Computed values

According to PET-OMat-S (machine-learned potential), a neutral Si vacancy (site 5 of 6) in SnSi11 (P-4m2) (24-atom cell, Sn-rich) has a defect formation energy of 3.24 eV.

At the SevenNet-l3i5 (machine-learned potential) level, a neutral vacant carbon site (Va_C) in Si3CGe2 (P3m1) (24-atom cell, chemical potentials of the pure elements) shows a defect formation energy of -0.79 eV.

According to rSCAN, a neutral nickel antisite on the silicon site (Ni_Si) in CaF2-type NiSi2 (Ni-rich case, periodic cell with 24 atoms) (remark: doubtful: it includes the strain energy of another functional's geometry) has a defect formation energy of -0.90 eV.

According to r2SCAN+rVV10, a neutral vacant nitrogen site (Va_N) (site 1 of 2) in orthorhombic MgSiN2 (Pna21) (32-atom cell, chemical potentials of the pure elements) (remark: doubtful: it includes the strain energy of another functional's geometry) has a defect formation energy of 6.00 eV.

According to GGA-PBE, a neutral gallium antisite on the germanium site (Ga_Ge) (site 1 of 2) in GaGe2SbTe5 (P3m1) (36-atom cell, chemical potentials of the pure elements) (remark: doubtful: it includes the strain energy of another functional's geometry) has a defect formation energy of -0.25 eV.

According to r²SCAN, a neutral Nb vacancy in WC-type NbN (P-6m2) (54-atom cell, Nb-rich) has a defect formation energy of 3.82 eV.

According to PBE+D3(BJ), a neutral niobium antisite on the tungsten site (Nb_W) in NbWSe2Te2 (P3m1) (24-atom cell, chemical potentials of the pure elements) has a defect formation energy of -1.09 eV.

At the r²SCAN level, a neutral vacant carbon site (Va_C) (next to 3 Si and 1 Sn) in GeSi2C2Sn (Cm) (36-atom cell, chemical potentials of the pure elements) shows a defect formation energy of 1.71 eV.